r²SCAN run on LaFeGe3 (space group I4mm, No. 107) finished: electrons per atom (filled shells, La 5d) = 2.2, band centre from the Fermi level (filled shells, La 5d) = -3.03 eV, electrons per atom (filled shells, La 4f) = 0.2, band centre from the Fermi level (filled shells, La 4f) = -1.60 eV, electrons per atom (filled shells, Fe 3d) = 6.9, band centre from the Fermi level (filled shells, Fe 3d) = -2.07 eV
r²SCAN run on Ca5FePb3 (space group P63/mcm) finished: volume = 29.3 Å³/atom
r²SCAN+rVV10 run on Cs5Se3 (space group I4/m, No. 87) finished: mean Bader charge (Cs) = 0.74 e, mean Bader charge (Se) = -1.23 e
r²SCAN run on CaY2In9 (space group P4/mmm, No. 123) finished: field gradient Vzz (Ca) = 0.38 ×10²¹ V/m², field gradient's asymmetry (Ca) = 0.00, quadrupole coupling size (Ca) = 0.377 MHz, highest NQR line (Ca) = 0.081 MHz, field gradient Vzz (Y) = -0.58 ×10²¹ V/m², field gradient's asymmetry (Y) = 0.00
r²SCAN+U+rVV10 run on RbCaCrCl6 (space group P-31c) finished: effective density of valence states at 300 K = 8e+20 per cm³, distance to the next valence band of its spin = 0.00 eV, distance to the valence top of the other spin = 0.28 eV
r²SCAN+rVV10 run on K2Zn2CrSe4 (space group C2/m, No. 12) finished: energy above hull = 8 meV/atom, cohesive energy = 3.23 eV/atom, density = 4.37 g/cm³
r²SCAN run on Nb3Ni2Si (space group Fd-3m) finished: formation energy = -0.42 eV/atom
r²SCAN+U run on Li4SnVO6 (space group C2, No. 5) finished: theoretical band gap = 1.28 eV
r²SCAN run on Eu3Al2P4 (space group C2/c) finished: theoretical band gap = 0.00 eV
r²SCAN run on CaScInGa (space group P4mm, No. 99) (remark: metallic, and in good metals electrons carry most of the heat) finished: bulk over shear modulus = 1.85, longitudinal sound speed = 4.41 km/s, transverse sound speed = 2.47 km/s, mean sound speed = 2.75 km/s, Debye temperature = 288 K, minimum lattice thermal conductivity = 0.64 W/(m K)
r²SCAN run on LaAu2(SO4)4 (space group C2/m) finished: electron mass (along b) = 4.8 m_e, electron mass (at 8° from c) = 13 m_e
r²SCAN+U run on Sr3TiMo2O9 (space group C2, No. 5) finished: electron density of states mass = 6.1 m_e, effective density of conduction states at 300 K = 3.8e+20 per cm³, distance to the next conduction band of its spin = 0.00 eV, hole mass = 2.0 m_e, hole density of states mass = 6.2 m_e, effective density of valence states at 300 K = 3.9e+20 per cm³